PET-OMat-S+D3(BJ) (machine-learned potential) run on Ga2Al2BP5 (space group R3m), +1.5% biaxial strain in the (10-10) plane finished: mean atomic volume = 19 Å³ per atom
r2SCAN-L run on orthorhombic W2Cu (space group Fmmm) finished: electronic DOS in a window of about ±0.2 eV centered on the Fermi energy = 0.628 states/eV per atom, mean Fermi velocity ⟨vF⟩ = 5.313 10⁵ m/s
DFT (PBEsol) run on tetragonal Hf2RuZn (space group P4/mmm) finished: mean atomic volume = 17 Å³ per atom
r2SCAN+SOC run on tetragonal Au2HgPbTe4 (space group I-42m) finished: formation energy = -0.1 eV atom⁻¹
DFT-LDA run on BeAg2SiS4 (space group I-42m) finished: formation energy = -0.6 eV atom⁻¹
HSE06 hybrid DFT run on orthorhombic LuMg5Pd3Zn3 (space group Imm2) finished: electronic DOS in a window of about ±0.4 eV centered on the Fermi energy = 0.315 states/eV per atom
HSE06 hybrid DFT run on orthorhombic nickel trialuminide (space group Cmcm) finished: electronic DOS in a window of about ±0.2 eV centered on the Fermi energy = 0.187 states/eV per atom
HISS run on monoclinic H4NiO2Br2 (space group C2/m) finished: mean atomic volume = 15 Å³ per atom
DFT (PBEsol) run on orthorhombic CaZn4Se4Te (space group Imm2) finished: mean atomic volume = 26 Å³ per atom
DFT (PBEsol) run on tetragonal RbLiMgS2 (space group I-4m2), at the lattice parameters of KLiMgS2 finished: mean distance to the closest neighbouring atom = 2.640 angstrom, mean Rb-site bond distance (CN = 20) = 3.753 angstrom
PET-OMAD-S (machine-learned potential) run on tetragonal ScHfV2P2 (space group I4mm) finished: bulk modulus B = 160 GPa
MS-B86bl run on monoclinic ordered Ba0.5Sr0.25Ca0.25S (space group P2/m) finished: formation energy = -2.1 eV atom⁻¹